HSE06 gives trigonal SnCaTeO6 [P312] (+3% uniaxial strain along [1-100]) a computed VBM–CBM gap of 4.47 eV.
PET-OMat-S (machine-learned potential) predicts that rhombohedral FeTi4C2N3 [R3m] has a lowest q = 0 optical phonon frequency ν_opt (minus sign if imaginary) of 114.6 cm-1.